| Formula | Case | Functional | Result |
|---|---|---|---|
| transition state for the gas-phase protolysis reaction MoH3Cl + H2 → MoH4 + HCl | triplet path | ωB97X-D3(BJ) | length of the breaking Mo–Cl bond 2.68 Å; Mo-Cl Mayer bond order (breaking bond) 0.28; scissile H–H bond length 2.17 Å; Mayer bond order (MBO) of the H–H bond being broken 0.02; Mo-H distance (forming bond) 1.70 Å; MBO of the forming Mo–H bond 0.93 |
| metathesis reaction MoHCl3 + SiH4 → MoH2Cl2 + SiH3Cl in the gas phase | - | ωB97X-D3(BJ) | Mo–Cl interatomic distance for the bond that reacts in the first reactant 2.22 Å; Mayer bond order of the first reactant's reacting molybdenum–chlorine bond 1.10; first reactant's Hirshfeld charge on molybdenum 0.57 e; length of the reacting Si–H bond in the second reactant 1.48 Å; Mayer bond order of the reacting Si-H bond in the second reactant 0.96; q(Si) (Hirshfeld, second reactant) 0.29 e |
| the gas-phase protolysis MoCp2Cl2 + N2H4 → Mo(NH2NH)Cp2Cl + HCl | - | ωB97X-D3(BJ) | Mo–Cl interatomic distance for the bond that reacts in the first reactant 2.44 Å; Mayer bond order of the first reactant's reacting molybdenum–chlorine bond 0.91; first reactant's Hirshfeld charge on molybdenum 0.50 e; length of the reacting H–N bond in the second reactant 1.02 Å; Mayer bond order of the reacting H-N bond in the second reactant 0.99 |
| gas-phase proton-transfer reaction MoCl2F2 + HF → MoClF3 + HCl | - | ωB97X-D3(BJ) | Mo–Cl interatomic distance for the bond that reacts in the first reactant 2.23 Å; Mayer bond order of the first reactant's reacting molybdenum–chlorine bond 1.11; first reactant's Hirshfeld charge on molybdenum 0.81 e; length of the reacting H–F bond in the second reactant 0.93 Å; Mayer bond order of the reacting H-F bond in the second reactant 0.97 |